DFT results

At the HSE06 on r2SCAN+rVV10 geometries level, orthorhombic antipolar HfO2 (space group No. 61, Pbca) containing barium on 6.25% of its cation sites and charge-balancing oxygen vacancies on 3.12% of its O sites (clamped to the polar phase's (001) plane at 0% biaxial strain, in its own lowest orientation, one quasi-random Hf30Ba2O62 cell) (remark: not checked against measurements) shows a theoretical energy band gap (counting any defect levels) of 5.7 eV.

According to LDA, antipolar orthorhombic (Pbca) HfO2 with La on 12.5% of the cation sites and compensating vacancies on 3.12% of the O sites, with the dopants filling adjacent cation planes in turn, normal to the polar phase's b axis (stress-free, Hf28La4O62 cell) (remark: not checked against measurements) has a theoretical energy band gap (counting any defect levels) of 3.3 eV.

At the HSE06 on r2SCAN+rVV10 geometries level, ZrO2 (polar orthorhombic, No. 29) doped with Gd on 12.5% of cation sites and F on 6.25% of anion sites (stress-free, one quasi-random Zr28Gd4O60F4 cell, uniform polarization reversal through the tetragonal structure) (remark: the tetragonal structure is distorted; 4f levels left out) shows a theoretical energy band gap (at the transition state) of 5.6 eV.

At the PBEsol level, the tetragonal (P42/nmc) phase of HfO2 doped with Mg on 6.25% of cation sites, with 3.12% of the O sites vacant for charge compensation (clamped to the polar phase's (111) plane at -2% biaxial strain, in its own lowest orientation, one quasi-random Hf30Mg2O62 cell) (remark: not checked against measurements; the tetragonal cell is distorted, and is tetragonal only on average) shows a theoretical energy band gap (counting any defect levels) of 4.3 eV.

At the HSE06 on r2SCAN+rVV10 geometries level, wz-AlN:Be,Ti with 12.5% Be and 12.5% Ti as percentages of all cation sites (stress-free, one quasi-random Al36Be6Ti6N48 cell, uniform polarization reversal through the layered hexagonal structure) shows a theoretical energy band gap (at the transition state) of 2.1 eV.

At the HSE06 on r2SCAN+rVV10 geometries level, a bilayer of SnSSe (Se-Sn-S from the bottom) on SnSSe (S-Sn-Se from the bottom) in AbC BcA stacking (sites lettered from the bottom, anions in capitals) (remark: not checked against measurements) shows a theoretical energy band gap of 1.5 eV.

At the HSE06 on r2SCAN+rVV10 geometries level, polar o-Hf0.5Zr0.5O2 co-doped on the cation sublattice with Al (6.25%) and W (3.12%) (stress-free, one quasi-random Zr15Hf14Al2WO64 cell, uniform polarization reversal through the tetragonal structure) (remark: the tetragonal structure is distorted) shows a theoretical energy band gap (at the transition state) of 4.2 eV.

According to HSE06, monoclinic (P21/c) ZrO2 with N on 1.56% of the anion sites and H on 1.56% of the anion sites (stress-free, Zr32O62NH cell) (remark: not checked against measurements) has a theoretical energy band gap (counting any defect levels) of 5.0 eV.

At the HSE06 on r2SCAN+rVV10 geometries level, wurtzite Al0.75Sc0.25N with Be on 8.33% of the cation sites and O on 8.33% of the anion sites (stress-free, one quasi-random Al32Sc12Be4N44O4 cell, uniform polarization reversal through the layered hexagonal structure) shows a theoretical energy band gap (at the transition state) of 3.2 eV.

According to HSE06 on r2SCAN+rVV10 geometries, a NaCl-type MgO–ZnO superlattice with (001) orientation (1 and 1 cation planes in turn, stress-free, space group P4/mmm) (remark: not checked against measurements) has a theoretical energy band gap of 3.5 eV.

At the HSE06 on r2SCAN+rVV10 geometries level, Pca2₁ HfO2 with 6.25% Sn on the cation sites (clamped to the polar phase's (111) plane at 0% biaxial strain, in its own lowest orientation, one quasi-random Hf30Sn2O64 cell) (remark: not checked against measurements) shows a theoretical energy band gap (counting any defect levels) of 5.6 eV.

According to HSE06 on r2SCAN+rVV10 geometries, polar Pca2₁ HfO2 containing Be on 3.12% of cation sites together with compensating O-site vacancies on 1.56% of O sites ((001) film at -2% biaxial strain, one quasi-random Hf31BeO63 cell, uniform polarization reversal through the tetragonal structure) (remark: the tetragonal structure is distorted) has a theoretical energy band gap (at the transition state) of 6.0 eV.

According to HSE06 on r2SCAN+rVV10 geometries, zinc blende AlN with Ca on 4.17% of the cation sites and Ge on 4.17% of the cation sites (stress-free, one quasi-random Al44Ca2Ge2N48 cell) (remark: this method missed its lab check) has a theoretical energy band gap (counting any defect levels) of 3.3 eV.

At the PBEsol level, polar o-HfO2 co-doped on the cation sublattice with Si (3.12%) and Ce (3.12%) (stress-free, one quasi-random Hf30SiCeO64 cell) (remark: not checked against measurements) shows a theoretical energy band gap (counting any defect levels) of 2.0 eV.

According to r2SCAN+rVV10, Hf0.75Zr0.25O2 (Pbcn, SG 60) with germanium at 3.12% of cation sites (stress-free, one quasi-random Hf23Zr8GeO64 cell) (remark: not checked against measurements) has a theoretical energy band gap (counting any defect levels) of 4.7 eV.

At the HSE06 on r2SCAN+rVV10 geometries level, PtSSe (S-Pt-Se upward) on PtS2, AbC BaC stacked heterobilayer (sites lettered from the bottom, anions in capitals, strained to a common lattice) (remark: not checked against measurements) shows a theoretical energy band gap of 1.7 eV.